DFT results

[r²SCAN] AlCHf2 MAX phase: density = 9.93 g/cm3, cohesive energy per atom = 6.75 eV/atom, total density of states (TDOS) at EF = 0.267 per eV per atom [lab value: density = 9.94 g/cm³ (theoretical density from lattice parameters)]